tetragonal BaSrCa2Li (P4/mmm, No. 123) by HSE12 → theoretical VBM–CBM gap 0.0 eV
monoclinic Pt2Si2S5O (Cm, No. 8) by rVV10 → ΔE_f -0.8 eV/atom
monoclinic ordered In0.5Ga0.5BiS (Cm, No. 8), under +2.25% shear between [001] and [010] by HSE06+D3(BJ) → lowest ω_opt(Γ) (< 0 if imaginary) 47.70 1/cm
triclinic ordered Pd4AuAl0.5In0.5 (P-1, No. 2) by PBEsol → incompressibility 184 GPa
Sn3O4 (Pbam) by revTPSS → theoretical VBM–CBM gap 1.0 eV [lab value: Sn3O4 (phase not stated): optical gap = 2.62 eV (hydrothermally grown microspheres)]
monoclinic YAgSe2 (C2/m, No. 12), (010) biaxial strain, ε = +0.5% by HSE06 → theoretical VBM–CBM gap 2.6 eV
cubic ScCu4In (F-43m, No. 216), under uniaxial strain of +1.6% in the [001] direction by PET-OMat-S (machine-learned potential) → E(ε) − E(0) 1.297 meV per atom, uniaxial stress (tension positive) 1.730 GPa
K2Ag2ZrS4 (C222) by r2SCAN → ΔE_f -1.2 eV/atom